Computed values

When La2YGa2 in C2/m is calculated with r²SCAN, the 5d-projected electron count per La site in the occupied bands is 2.1, the normalized first moment of the occupied La 5d projected density of states about EF is -1.29 eV, the 4f-projected electron count per La site in the occupied bands is 0.1, the normalized first moment of the occupied La 4f projected density of states about EF is -0.86 eV, the 4d-projected electron count per Y site in the occupied bands is 1.9 and the normalized first moment of the occupied Y 4d projected density of states about EF is -1.33 eV.
When CuPd₁₄Hf in P4/mmm is calculated with r²SCAN, the 5d-projected electron count per Hf site in the occupied bands is 2.6, the normalized first moment of the occupied Hf 5d projected density of states about EF is -3.36 eV, the 4d-projected electron count per Pd site in the occupied bands is 9.3, the normalized first moment of the occupied Pd 4d projected density of states about EF is -2.58 eV, the 3d-projected electron count per Cu site in the occupied bands is 9.8 and the normalized first moment of the occupied Cu 3d projected density of states about EF is -1.97 eV.
We ran r²SCAN+rVV10 on C10H9NO4 in P-1 and found that its 2p-projected electron count per C site in the occupied bands is 2.8, its band center ε_2p − E_VBM of occupied C states is -4.57 eV, its 1s-projected electron count per H site in the occupied bands is 0.7, its band center ε_1s − E_VBM of occupied H states is -5.48 eV, its 2p-projected electron count per O site in the occupied bands is 4.5 and its band center ε_2p − E_VBM of occupied O states is -3.73 eV.
We ran r²SCAN on CuAl3 in P42/n and found that its 3d-projected electron count per Cu site in the occupied bands is 9.7, its normalized first moment of the occupied Cu 3d projected density of states about EF is -4.57 eV, its 3p-projected electron count per Al site in the occupied bands is 2.2 and its normalized first moment of the occupied Al 3p projected density of states about EF is -4.43 eV.
We ran r²SCAN on IrVTaTi in Pmmm and found that its 3d-projected electron count per Ti site in the occupied bands is 2.9, its normalized first moment of the occupied Ti 3d projected density of states about EF is -2.14 eV, its 5d-projected electron count per Ta site in the occupied bands is 4.1, its normalized first moment of the occupied Ta 5d projected density of states about EF is -2.66 eV, its 3d-projected electron count per V site in the occupied bands is 4.0 and its normalized first moment of the occupied V 3d projected density of states about EF is -1.33 eV.
When Ag3IrCl6F2 in C2/m is calculated with r²SCAN, the 2p-projected electron count per F site in the occupied bands is 5.7 and the normalized first moment of the occupied F 2p projected density of states about EF is -3.99 eV.
We ran r²SCAN+rVV10 on SnAg₂Se₃ in Fdd2 and found that its 4d-projected electron count per Ag site in the occupied bands is 9.8, its band center ε_4d − E_VBM of occupied Ag states is -3.61 eV, its 5s-projected electron count per Sn site in the occupied bands is 1.3, its band center ε_5s − E_VBM of occupied Sn states is -8.40 eV, its 5p-projected electron count per Sn site in the occupied bands is 2.1 and its 4p-projected electron count per Se site in the occupied bands is 4.6.
When MnCo3C in Pm-3m is calculated with r²SCAN, the 3d-projected electron count per Mn site in the occupied bands is 5.6, the normalized first moment of the occupied Mn 3d projected density of states about EF is -2.32 eV, the 3d-projected electron count per Co site in the occupied bands is 7.7, the normalized first moment of the occupied Co 3d projected density of states about EF is -2.09 eV, the 2p-projected electron count per C site in the occupied bands is 3.5 and the normalized first moment of the occupied C 2p projected density of states about EF is -5.59 eV.